rutile TiO2 (P42/mnm), vacancy of Ti, charge 0, spin 1, about C1 symmetry; r2SCAN on HSE06 geometries (remark: such values missed their lab check; the state is in doubt; not corrected for spin contamination); spin-spin contribution to the zero-field splitting D 54323 MHz; magnitude of the zero-field splitting parameter E (spin-spin contribution only) 456 MHz
4H-SiC (P63mc), C on Si's site next to a vacancy of Si, 4H polytype, charge -2, spin 1, on the hexagonal site of Si and the quasi-cubic site of Si, about C1 symmetry; PBEsol on HSE06 geometries (remark: such values missed their lab check; not corrected for spin contamination); spin-spin contribution to the zero-field splitting D 1983 MHz; magnitude of the zero-field splitting parameter E (spin-spin contribution only) 506 MHz
C (Fd-3m), Cl on C's site, charge -1, spin 1, about C2v symmetry; r2SCAN on HSE06 geometries (remark: such values missed their lab check; not corrected for spin contamination); spin-spin contribution to the zero-field splitting D 3832 MHz; magnitude of the zero-field splitting parameter E (spin-spin contribution only) 761 MHz
corundum (aluminum(III) oxide), nitrogen at the oxygen position next to nitrogen at the oxygen position (N_O–N_O), q = +2, S = 1, approximate C1 symmetry; r2SCAN on HSE06 geometries (remark: such values missed their lab check; not corrected for spin contamination); spin-spin contribution to the zero-field splitting D 20339 MHz; magnitude of the zero-field splitting parameter E (spin-spin contribution only) 193 MHz
sinoite (disilicon dinitride oxide), nitrogen antisite on the oxygen site (N_O), q = +1, S = 1, approx. Cs point group; HSE (remark: such values missed their lab check; HSE06, which gave the structure, may spread the hole too far; not corrected for spin contamination); spin-spin contribution to the zero-field splitting D 38802 MHz; magnitude of the zero-field splitting parameter E (spin-spin contribution only) 200 MHz
alpha-quartz silicon(IV) oxide (P3221), phosphorus at the silicon position next to carbon at the oxygen position (P_Si–C_O), q = +1, S = 1, approximate C1 symmetry; DD-PBE0 on HSE06 geometries (remark: such values missed their lab check; not corrected for spin contamination); spin-spin contribution to the zero-field splitting D 25069 MHz; magnitude of the zero-field splitting parameter E (spin-spin contribution only) 288 MHz
aluminium nitride, carbon at the nitrogen position (C_N), q = +1, S = 1, approximate C1 symmetry; PBEsol on HSE06 geometries (remark: such values missed their lab check; not corrected for spin contamination; values under 150 MHz may be the supercell's); spin-spin contribution to the zero-field splitting D 11270 MHz; magnitude of the zero-field splitting parameter E (spin-spin contribution only) 51 MHz
elemental silicon, carbon at an interstitial site next to a substitutional carbon dopant (C_i–C_Si), net charge 0, electron spin 1, approximately tetragonal D_2d symmetry; r2SCAN on HSE06 geometries (remark: such values missed their lab check; not corrected for spin contamination); spin-spin contribution to the zero-field splitting D -290 MHz; magnitude of the zero-field splitting parameter E (spin-spin contribution only) 0.00 MHz
zinc monoxide, nitrogen at an interstitial site (N_i), q = +1, S = 1, approx. Cs point group; PBEsol on HSE06 geometries (remark: such values missed their lab check; not corrected for spin contamination); spin-spin contribution to the zero-field splitting D 26571 MHz; magnitude of the zero-field splitting parameter E (spin-spin contribution only) 188 MHz
zinc-blende GaP (F-43m), vacancy of Ga, charge 0, spin 3/2, about Td symmetry; r2SCAN on HSE06 geometries (remark: such values missed their lab check; not corrected for spin contamination; values under 150 MHz may be the supercell's); spin-spin contribution to the zero-field splitting D 0.00 MHz; magnitude of the zero-field splitting parameter E (spin-spin contribution only) 0.00 MHz
monoclinic HfO2 (P21/c), N on O's site next to N on O's site, charge +2, spin 1, on the O site with 3 Hf at a mean 2.08 Å and the O site with 3 Hf at a mean 2.08 Å, about C1 symmetry; HSE (remark: such values missed their lab check; not corrected for spin contamination; values under 150 MHz may be the supercell's); spin-spin contribution to the zero-field splitting D 18472 MHz; magnitude of the zero-field splitting parameter E (spin-spin contribution only) 83 MHz
bixbyite diindium trioxide, nitrogen at an interstitial site (N_i), q = +1, S = 1, approximate C1 symmetry; PBEsol on HSE06 geometries (remark: such values missed their lab check; not corrected for spin contamination); spin-spin contribution to the zero-field splitting D 26963 MHz; magnitude of the zero-field splitting parameter E (spin-spin contribution only) 275 MHz
hexagonal boron nitride, boron monovacancy (V_B), at the experimental lattice constants, -1 charge state, spin-1, near-D_3h symmetry; r2SCAN on HSE06 geometries (remark: such values missed their lab check; not corrected for spin contamination); spin-spin contribution to the zero-field splitting D 3025 MHz; magnitude of the zero-field splitting parameter E (spin-spin contribution only) 0.00 MHz
rutile germanium(IV) oxide, germanium monovacancy (V_Ge), q = 0, S = 1, approx. Cs point group; PBEsol on HSE06 geometries (remark: such values missed their lab check; a lower, rearranged state exists; the state is in doubt; the ground state is unsure; not corrected for spin contamination; values under 150 MHz may be the supercell's); spin-spin contribution to the zero-field splitting D 43170 MHz; magnitude of the zero-field splitting parameter E (spin-spin contribution only) 20 MHz